First-principles data

* C2H2 adsorbed on Mo/Si-terminated tetragonal MoSi2(110): RPBE//rev-vdW-DF2 (remark: the same calculation in rev-vdW-DF2 missed its lab check) adsorption energy E_ads (negative = bound) -2.40 eV, ΔE_form (ref. CH4(g) and H2(g)) 2.13 eV
* CH3CH2OH adsorbed on a (0001) ruthenium surface already carrying 1.9 ethylcyclopentadienyl ligands per square nanometer, 1.59 nm² cell: r²SCAN+rVV10//rev-vdW-DF2 (remark: the same calculation in rev-vdW-DF2 missed its lab check on clean surfaces) adsorption energy E_ads (negative = bound) -0.84 eV